Bi1 O22 Sr4 Ta1 V6 [P1] | DFT (r2SCAN) | volume per atom 14.0 Å3/atom
Ga2 Mg1 Ru1 [Cmcm] | DFT (r2SCAN) | bulk modulus B0 98 GPa